formula; space group; functional; hole eff. mass (directional harmonic avg.) [m0]
Ga8SeS7; P3m1, trigonal; RPBE+D3; 0.415